{"compound": "amorphous InGaZnO4 (cooled at 3 K/ps)", "system": "O atom (neighbours Ga at 1.91 Å (which has 4 O), In at 2.20 Å (4 O), In at 2.22 Å (6 O), In at 2.25 Å (5 O); 2.92 Å from the defect) at an O vacancy holding two H (charge 0; as two H on metals; the missing O was bonded to 3 Ga; nearest metals Ga at 1.6 Å, Ga at 2.1 Å, Ga at 2.8 Å, Ga at 2.9 Å and Zn at 3.3 Å)", "method": "DFT (r2SCAN)", "remark": "not checked against measurements; a learned potential made the glass; includes a lasting rearrangement of the glass; with the core hole its sign may differ", "O 1s binding energy shift without final-state effects, relative to the O average in the defect-free film [eV]": 0.41, "initial-state ΔBE(O 1s) vs. the same atom without the defect [eV]": -0.46}
{"compound": "a-SiO2 with an OH site density of 4.1 sites/nm²", "system": "reaction [CH3O3S]* + Hf(NMe2)4 → NMe2* + [CH3O3S]Hf(NMe2)3 (Hf(NMe2)4 = tetrakis(dimethylamido)hafnium) at a full inhibitor layer of methanesulfonic acid (bound by MeSO3H + OH* → CH3SO3* + H2O; 3.4 per nm²), 1.45 nm² cell", "method": "optB88-vdW//r2SCAN+rVV10", "remark": "not checked against measurements; one patch of a glass that a learned potential made; the separated products may be too high; the slab has a lower form", "energy of the separated products relative to the separated reactants [eV]": -0.53}